| compound | case | theory | remark | adsorption energy before reaction (negative if bound) [eV] | reaction energy (from the separated reactants to the product) [eV] |
|---|---|---|---|---|---|
| (2×1) Si(100) with Br on every dimer atom, one each | etch step Br2(g) → Br (held as an anion, near the surface but with no covalent bond to it) + Br (on its neighbour Si and the site's own Si), with the surface's Si-Si (the named bond) parted (the first reaction of Br2 near the Si-Si back bond of (*Si)2SiBr2; once the site has reacted with 1 Br2), simulation cell with a 1.18 nm² cross-section parallel to the surface | RPBE//r2SCAN+rVV10 | not checked against measurements; includes the strain of a crowded layer; one ligand starts as a bridge to another atom | 0.06 | 1.99 |
| OH-functionalized amorphous SiO2 at 4.1 OH/nm² | etch step (*O)3SiCl + Cl2(g) → (*O)2SiCl2 + *OCl (Cl2 breaking the Si-O back bond), at the Si atom initially coordinated to three O at 1.61, 1.63 and 1.64 Å and one Cl at 2.01 Å, breaking the 1.64 Å bond, 1.45 nm² supercell | HSE06-D3(BJ)//r2SCAN+rVV10 with a CCSD(T) cluster correction | not checked against measurements; one patch of a glass that a learned potential made; one site of one small amorphous model; the surface is metastable, as it has a lower form | -0.48 | 0.41 |